Calculated properties

## cubic spinel ZnGa2O4, +1% equibiaxial strain in (001)
HSE06 results
theoretical smallest direct gap: 4.474 eV
energy relative to the unstrained cell: 1.369 meV/atom
mean in-plane stress, positive in tension: 2.273 GPa

## ordered In0.25Al0.75P0.5Sb0.25As0.25 in Cm, -1% equibiaxial strain in (100)
HSE06 results
longest distance from As to its first shell of neighbours: 2.482 Å
strain normal to the (100) plane: 0.526 %